Computed values

[DFT (PBE)] intermetallic MnFePtPd5 (Pmmm, #47): crystal density = 11.69 g cm⁻³, mean nearest-neighbour distance = 2.744 Å, a-axis length = 3.916 Å, cell length b = 5.513 Å, c lattice constant = 5.515 Å, average nearest-neighbor distance at the 12-coordinate Pd site = 2.761 Å
[DFT (PBEsol)] In4Si3O12 (I-43d): crystal density = 5.235 g cm⁻³, mean nearest-neighbour distance = 1.758 Å, a-axis length = 9.772 Å, average nearest-neighbor distance at the 3-coordinate In site = 2.153 Å
[DFT (PBE)] In3Sb2As (I-4m2): crystal density = 5.374 g cm⁻³, mean nearest-neighbour distance = 2.790 Å, a-axis length = 4.595 Å, c lattice constant = 19.40 Å, average nearest-neighbor distance at the 4-coordinate Sb site = 2.851 Å
[DFT (PBE)] cubic BaZrO3 (Pm-3m, #221), -1.2% (110) biaxial strain: crystal density = 6.160 g cm⁻³, mean nearest-neighbour distance = 2.272 Å, d_min(Ba–first shell) = 2.956 Å, maximum first-shell bond length around barium = 3.016 Å, strain component in the direction normal to (110) = 0.815 % [observed: unstrained BaZrO3 (cubic perovskite, Pm-3m): density 6.23 g/cm³ (theoretical density)]
[DFT (PBE)] hafnium tin carbide (HfSnC2) (P3m1, #156): crystal density = 8.232 g cm⁻³, mean nearest-neighbour distance = 2.185 Å, a-axis length = 3.602 Å, c lattice constant = 17.30 Å, average nearest-neighbor distance at the 4-coordinate Sn site = 2.208 Å
[DFT (PBE)] MoSTe (F-43m): crystal density = 6.169 g cm⁻³, mean nearest-neighbour distance = 2.532 Å, a-axis length = 10.32 Å, average nearest-neighbor distance at the 3-coordinate Mo site = 2.367 Å
[DFT (PBE)] Lu3GaO6 (R3): crystal density = 9.061 g cm⁻³, mean nearest-neighbour distance = 2.093 Å, a-axis length = 5.494 Å, c lattice constant = 14.53 Å, average nearest-neighbor distance at the 6-coordinate Lu site = 2.231 Å
[DFT (PBEsol)] lutetium copper sulfide (LuCuS2) (P3m1, #156): crystal density = 6.691 g cm⁻³, mean nearest-neighbour distance = 2.362 Å, a-axis length = 3.803 Å, c lattice constant = 5.997 Å, average nearest-neighbor distance at the 6-coordinate Lu site = 2.666 Å
[DFT (PBE)] TiW2NbO8 (Cmm2): crystal density = 7.721 g cm⁻³, mean nearest-neighbour distance = 1.972 Å, a-axis length = 6.814 Å, cell length b = 6.933 Å, c lattice constant = 5.794 Å, average nearest-neighbor distance at the 6-coordinate W site = 2.008 Å
[DFT (PBEsol)] iridium niobium vanadium oxide (Ir2NbVO8) (Pmmm, #47): crystal density = 8.514 g cm⁻³, mean nearest-neighbour distance = 1.960 Å, a-axis length = 3.069 Å, cell length b = 6.438 Å, c lattice constant = 6.479 Å, average nearest-neighbor distance at the 6-coordinate Ir site = 1.987 Å
[DFT (PBE)] cesium strontium calcium phosphide (Cs5SrCaP3) (I-4m2, #119): crystal density = 3.747 g cm⁻³, mean nearest-neighbour distance = 3.467 Å, a-axis length = 5.494 Å, c lattice constant = 25.99 Å, average distance from the Cs site to the atoms in its nearest-neighbour shell = 3.825 Å
[DFT (PBEsol)] intermetallic GdPd3 (Pm-3m, #221), -0.8% (110) biaxial strain: crystal density = 11.80 g cm⁻³, mean nearest-neighbour distance = 2.858 Å, d_min(Pd–first shell) = 2.858 Å, maximum first-shell bond length around palladium = 2.903 Å, strain component in the direction normal to (110) = 0.744 %
[DFT (PBE)] CsW2O6 (Fd-3m), +1% biaxial strain in the (001) plane: crystal density = 6.883 g cm⁻³, mean nearest-neighbour distance = 2.098 Å, d_min(Cs–first shell) = 3.273 Å, maximum first-shell bond length around cesium = 3.335 Å, strain component in the direction normal to (001) = -0.727 %
[DFT (PBEsol)] SbAlPAs (Pmn2_1, #31): crystal density = 4.311 g cm⁻³, mean nearest-neighbour distance = 2.484 Å, a-axis length = 3.991 Å, cell length b = 8.231 Å, c lattice constant = 5.972 Å, average nearest-neighbor distance at the 4-coordinate Sb site = 2.763 Å
[DFT (PBE)] intermetallic MnFePd6 (Fm-3m, #225): crystal density = 10.45 g cm⁻³, mean nearest-neighbour distance = 2.761 Å, a-axis length = 7.809 Å, average nearest-neighbor distance at the 12-coordinate Pd site = 2.761 Å
[DFT (PBEsol)] ordered GaP0.25As0.25Sb0.5 (R3m, #160): crystal density = 5.235 g cm⁻³, mean nearest-neighbour distance = 2.484 Å, a-axis length = 4.132 Å, c lattice constant = 40.43 Å, average nearest-neighbor distance at the 4-coordinate Ga site = 2.532 Å
[DFT (PBEsol)] In2TeO (Ima2, #46), under 1 GPa: crystal density = 5.858 g cm⁻³, mean nearest-neighbour distance = 2.400 Å, average nearest-neighbor distance at the 2-coordinate O site = 2.105 Å
[PBE+D3(BJ)] tungsten rhenium selenide (W3ReSe8) (P-6m2, #187): crystal density = 9.612 g cm⁻³, mean nearest-neighbour distance = 2.531 Å, a-axis length = 3.276 Å, c lattice constant = 25.46 Å, average nearest-neighbor distance at the 6-coordinate Re site = 2.522 Å
[DFT (PBE)] vanadium nitride (V2N) (P4_2/mnm, #136): crystal density = 5.972 g cm⁻³, mean nearest-neighbour distance = 1.965 Å, a-axis length = 4.736 Å, c lattice constant = 2.873 Å, average nearest-neighbor distance at the 3-coordinate V site = 1.985 Å [observed: V2N (hexagonal, P-31m): density 5.99 g/cm³ (theoretical density)]
[r2SCAN meta-GGA] iron iridium nickel silicide (FeIr3Ni2Si3) (P3m1, #156): crystal density = 11.17 g cm⁻³, mean nearest-neighbour distance = 2.330 Å, a-axis length = 3.863 Å, c lattice constant = 9.592 Å, average nearest-neighbor distance at the 8-coordinate Fe site = 2.426 Å
[rev-vdW-DF2] ordered Zr0.5Ti0.5Te2 (P-3m1, #164): crystal density = 6.381 g cm⁻³, mean nearest-neighbour distance = 2.839 Å, a-axis length = 3.848 Å, c lattice constant = 13.18 Å, average nearest-neighbor distance at the 6-coordinate Zr site = 2.892 Å
[r2SCAN meta-GGA] ordered GaAs0.25Sb0.75 (Fmm2, #42), Amm2-ordered, unlike-pair fraction 50%: crystal density = 5.490 g cm⁻³, mean nearest-neighbour distance = 2.545 Å, a-axis length = 8.512 Å, cell length b = 8.519 Å, c lattice constant = 12.00 Å
[DFT (PBEsol)] LiBiPCl (Pmn2_1, #31): crystal density = 5.122 g cm⁻³, mean nearest-neighbour distance = 2.550 Å, a-axis length = 4.037 Å, cell length b = 10.72 Å, c lattice constant = 4.229 Å, average nearest-neighbor distance at the 4-coordinate Li site = 2.489 Å
[DFT (PBEsol)] zinc-blende InN: crystal density = 6.936 g cm⁻³, mean nearest-neighbour distance = 2.156 Å, a-axis length = 4.978 Å, average nearest-neighbor distance at the 4-coordinate N site = 2.156 Å [observed: density 6.97 g/cm³ (cubic, X-ray), a = 4.98 Å (cubic, 300 K)]